Computed values

CsLi₂TaSi₄O₁₂ [C2] / DFT-r2SCAN / density 4.15 g/cc / energy relative to competing phases 2 meV atom⁻¹ / cohesive energy 6.15 eV atom⁻¹
MoIr5Pt3 [P42/mcm] / DFT-r2SCAN / density 20.67 g/cc / energy relative to competing phases 10 meV atom⁻¹ / cohesive energy 6.64 eV atom⁻¹ / DOS at the Fermi level 0.68 per eV per atom